## Ga$_3$AlP$_3$N (Pmm2)
HSEsol results
calculated direct band gap: 0.702 eV

## ordered Ba$_{0.75}$Ca$_{0.25}$Se (P4/mmm), ε_[110] = -4.5%, uniaxial
RS-DDH results
calculated direct band gap: 2.985 eV

## InAuI$_2$ (C2/m)
TPSS results
calculated direct band gap: 1.259 eV

## GaAlB3N5 (R3m), at 20 GPa
mBJ results
calculated direct band gap: 4.259 eV

## Cu$_2$HgSnSe$_2$Te$_2$ (Fmm2)
HSE results
remark: doubtful
calculated direct band gap: 0.241 eV

## Li$_5$H$_4$F (C2/m)
r2SCANh results
calculated direct band gap: 5.497 eV

## In3GaN4 (R-3m)
HSE results
calculated direct band gap: 1.500 eV

## palmierite-type Ba3Nb2O8 (R-3m), -2.4% biaxial strain in the (0001) plane, other dimensions held
HISS results
calculated direct band gap: 7.158 eV

## Cd$_2$HgS$_2$Te (Imm2), (010) in-plane biaxial strain of +1.5%
HSE results
calculated direct band gap: 0.903 eV
energy difference ΔE with respect to the unstrained lattice: 3.365 meV atom⁻¹
avg. in-plane stress (+ = tension): 1.255 GPa

## AlSiP (P3m1), ε_[0001] = -4.5%, uniaxial
evGW0@PBEsol results
calculated direct band gap: 2.044 eV

## In$_2$Si$_2$S$_3$O$_3$ (P1)
mTASK results
calculated direct band gap: 2.981 eV

## InGaAl2N4 (P3m1)
SCAN+rVV10 results
calculated direct band gap: 1.437 eV

## Cd$_3$Zn$_4$Se$_7$ (R3m)
HSEsol+SOC results
calculated direct band gap: 1.516 eV

## Mg$_6$GeO$_8$ (Fm-3m), P = 3 GPa
evGW0@r2SCAN results
calculated direct band gap: 7.610 eV

## ZrTiGe$_2$O$_8$ (Immm), P = 2.5 GPa
rev-vdW-DF2+U results
calculated direct band gap: 1.502 eV

## MgCdZnSe$_3$ (R3m)
HSE results
calculated direct band gap: 2.132 eV

## Ga$_3$Al$_2$P$_2$As$_3$ (R3m)
MS0 results
calculated direct band gap: 1.529 eV

## ordered Cd$_{0.5}$Zn$_{0.5}$S (P-4m2)
HSE results
calculated direct band gap: 2.562 eV

## TlSnGaF6 (P3)
ωB97X results
calculated direct band gap: 10.02 eV

## KZn2BO3Cl2 (R32)
HSE results
calculated direct band gap: 5.929 eV

## Cs$_3$K$_2$AuSb$_2$ (R-3m), +2.4% (0001) biaxial strain, out-of-plane dimension fixed
RS-DDH results
calculated direct band gap: 2.010 eV

## thortveitite-type yttrium disilicate
sX-LDA results
calculated direct band gap: 6.217 eV

## Cu$_2$HgBrCl$_2$I (P1)
HSE results
calculated direct band gap: 1.779 eV

## Ba$_2$HgO$_2$Br$_2$ (C2/m), ε_[001] = +2.4%, uniaxial
r2SCAN+D4 results
calculated direct band gap: 4.315 eV